Calculated properties

crystal  space group  case  method  remark  result
oxidation of the Si–Ge bond in Si(GeH3)(OH)2-GeH3 (a cluster model of SiGe) by aqueous H2O2 in the presence of HF  -  3 further explicit waters, etchant at 1 mol/L, its parts already together, multistep oxidation  ωB97M-V/C-PCM//B3LYP-D4  this method missed its lab check  ΔG(separated reactants → reactant complex) at 25 °C 15.7 kJ/mol; G(TS1) − ΣG(isolated reactants) at 25 °C (Si–O bond formation and 3 H transfers) 82.2 kJ/mol; ΔG of the adduct intermediate with respect to the separate reactants at 25 °C 47.8 kJ/mol; G(TS2) − G(separated reactants) at 25 °C (TS2: Ge–O formation, Si–Ge and O–O cleavage, H transfer) 85.7 kJ/mol; Gibbs free energy change from the separated reactants to the product complex at 25 °C -460.2 kJ/mol
wz-GaN with a cation-site Sc concentration of 29.2%  -  stress-free, one quasi-random Ga34Sc14N48 cell  r2SCAN+rVV10  not checked against measurements  stiffened longitudinal acoustic velocity along c 7.29 km s⁻¹
the gas-phase reaction Zr(OEt)4 + H2O → Zr(OH)(OEt)3 + EtOH  -  -  ωB97M(2)//PBE0-D3(BJ)  not checked against measurements; the saddle lies below the separated products; the reactants first form a complex; the barrier from the reactants' complex may be much higher  ΔH‡ (298 K), one step, relative to separated reactants -8.7 kJ/mol
amorphous SiO2 surface bearing 4.1 OH groups per nm²  -  reaction O-H* + (O)2GaMe* → (O)3Ga* + CH4 (later ligand exchange; following O-H* + GaMe3 → O-GaMe2* + CH4 and then O-H* + O-GaMe2* → (O)2GaMe* + CH4; the grafted Ga is bonded to two O of the surface), 1.45 nm² cell  r2SCAN+rVV10  may be largely strain; one patch of a glass that a learned potential made  Ga-O bond length of the newly formed bond in the product 1.84 Å
interstitial O in amorphous InGaZnO4  -  at a site where it rests at charge 0 as a peroxide ion, with O bonded to Ga at 1.88 Å, Zn at 1.98 Å, and O bonded to Zn at 2.02 Å, In at 2.45 Å  DFT-r2SCAN  a learned potential made the glass; not checked against measurements, and a related check on crystals missed; a single hole may be bound too weakly; one site in one model; includes a lasting rearrangement of the glass  effective two-electron correlation energy (U_eff) -0.35 eV
β-Si3N4  #176  B-C pair (B(Si)–C(Si)), charge 0, C1 symmetry, local vibrational mode: the highest of 5, mainly a stretch of N-C  RPBE at r2SCAN's lattice  -  harmonic wavenumber 1327 cm-1
Si(111) surface with each topmost Si atom bonded to one H atom  -  etch step (*Si)SiCl3 + H2O(g) → *SiH + SiCl3(OH)(g) (H2O breaking the last Si-Si back bond), 1.15 nm² cell  HSE06-D3(BJ)//r2SCAN+rVV10  not checked against measurements  reactant adsorption energy (negative if bound) -0.19 eV; energy of reaction for infinitely separated reactants and products -0.29 eV; reaction energy from separated reactants to adsorbed products -0.69 eV; desorption energy E_des of the volatile product 0.40 eV
bare Cu(111)  -  reaction Ru(tmm)(CO)3 → Ru(tmm)(CO)2* + CO* (Ru(tmm)(CO)3 = tricarbonyl(trimethylenemethane)ruthenium) at a full inhibitor layer of iodoethane (bound by EtI → C2H5* + I*; 2.7 per nm²), 1.48 nm² cell  optB88-vdW//r2SCAN+rVV10  not checked against measurements  adsorbed-product state energy with respect to the isolated reactants 0.12 eV